{"compound": "Ba2HfO4", "space_group": "I4/mmm", "system": "(001) surface, 13.3 Å film", "method": "HSE06@PBE", "IP [eV]": 4.87}
{"compound": "Ga3As2Sb", "space_group": "Cmc21, orthorhombic", "system": "(110) face, 4.0 Å film", "method": "r2SCAN", "IP [eV]": 5.60}
{"compound": "double perovskite Ca2FeOsO6", "space_group": "P21/c", "system": "(010) surface, 5.5 Å film", "method": "r2SCAN+rVV10", "remark": "doubtful: the run may have ended in a false, metastable or unconverged electronic or spin state", "IP [eV]": 4.64}
{"compound": "Cu2CdSiS2Te2", "space_group": "Fmm2", "system": "(110) surface, 14.4 Å film", "method": "HSE06", "IP [eV]": 5.60}
{"compound": "In3Ga2As4Sb", "space_group": "R3m, rhombohedral", "system": "(11-20) face, 4.2 Å film", "method": "PBEsol", "IP [eV]": 5.13}
{"compound": "BiVO4", "space_group": "C2, monoclinic", "system": "(100) face, 9.5 Å film", "method": "PBEsol", "IP [eV]": 7.36}
{"compound": "CsAlH2", "space_group": "Cmcm, orthorhombic", "system": "(100) face, 8.9 Å film", "method": "PBEsol", "IP [eV]": 2.43}
{"compound": "SrAc2S2H4", "space_group": "I4/mmm", "system": "(100) surface, 8.3 Å film", "method": "r2SCAN", "IP [eV]": 4.19}
{"compound": "ScVO4", "space_group": "P2/c, monoclinic", "system": "(010) face, 15.6 Å film", "method": "PBEsol", "IP [eV]": 7.60}
{"compound": "Ga3Al2PAs4", "space_group": "Cm, monoclinic", "system": "(010) face, 8.0 Å film", "method": "r2SCAN", "IP [eV]": 5.47}
{"compound": "Cs2TlVSe4", "space_group": "I-42m, tetragonal", "system": "(100) face, 4.2 Å film", "method": "HISS", "IP [eV]": 5.78}
{"compound": "YAgS2", "system": "(001) film, about 12 Å thick (on the ordered crystal's own axes), with O for the outermost S", "method": "HISS", "IP [eV]": 4.01}
{"compound": "CaZnAs", "space_group": "C2/m, monoclinic", "system": "(010) face, 6.3 Å film", "method": "TM", "IP [eV]": 3.51}
{"compound": "PdZnF6", "space_group": "R-3", "system": "(11-20) surface, 5.0 Å film", "method": "HISS", "IP [eV]": 11.27}
{"compound": "Mo5Se8Te2", "system": "neutral Te-on-Se antisite (site 4 of 8) in a sheet, 30-atom cell", "method": "LDA", "remark": "doubtful", "IP [eV]": 5.27}
{"compound": "SnPo", "space_group": "F-43m", "system": "(110) surface, 5.1 Å film", "method": "PBEsol", "IP [eV]": 4.66}
{"compound": "Hg3ZnSe4", "space_group": "I-42m, tetragonal", "system": "(100) face, 6.0 Å film", "method": "LDA", "IP [eV]": 5.74}
{"compound": "InSiO3", "space_group": "P-31m, trigonal", "system": "(11-20) face, 9.5 Å film", "method": "r2SCAN", "IP [eV]": 7.43}
{"compound": "CoAlCl6", "system": "Rh substituting for Co in a sheet, 1 in 4", "method": "r2SCAN", "IP [eV]": 7.35}
{"compound": "Ag2AlF5", "system": "(010) film, about 14 Å thick (on the ordered crystal's own axes), with H for the outermost F", "method": "HSEsol", "IP [eV]": 6.55}
{"compound": "GaI2", "space_group": "C2, monoclinic", "system": "(100) face, 16.5 Å film", "method": "PBEsol", "IP [eV]": 6.29}
{"compound": "CsInBr3", "space_group": "R-3, rhombohedral", "system": "(10-10) face, 7.0 Å film", "method": "HISS", "IP [eV]": 5.57}
{"compound": "α-PbO2-type MgF2", "system": "(010) face, 11.1 Å film", "method": "TASK", "IP [eV]": 9.02}
{"compound": "Pb5SSe2Te2", "space_group": "I4mm, tetragonal", "system": "(010) face, 9.3 Å film", "method": "PBEsol", "IP [eV]": 4.47}
{"compound": "Pt4S3Se5", "system": "sheet", "method": "BEEF-vdW", "remark": "doubtful", "IP [eV]": 5.87}
{"compound": "CuZrF6", "space_group": "C2/m, monoclinic", "system": "(100) face, 8.6 Å film", "method": "HSE06", "IP [eV]": 9.58}
{"compound": "Cu2O3", "space_group": "Fdd2, orthorhombic", "system": "(110) face, 3.7 Å film", "method": "r2SCAN", "IP [eV]": 6.61}
{"compound": "CaCu2S2", "space_group": "P-3m1", "system": "(11-20) surface, 15.4 Å film", "method": "r2SCAN", "IP [eV]": 4.01}
{"compound": "CrAlSe3", "space_group": "P21/m, monoclinic", "system": "two-dimensional structure, 1 layer", "method": "r2SCAN+rVV10", "IP [eV]": 5.97}
{"compound": "IrF4", "space_group": "Fdd2", "system": "(010) surface, 16.7 Å film", "method": "r2SCAN", "IP [eV]": 7.44}
{"compound": "Ti2Sn3S4Se6", "space_group": "Cm", "system": "sheet, 1 layer", "method": "r2SCAN-L", "remark": "doubtful", "IP [eV]": 5.97}
{"compound": "Li2O", "space_group": "Pnma", "system": "(010) surface, 7.7 Å film", "method": "HSE12s", "IP [eV]": 4.99}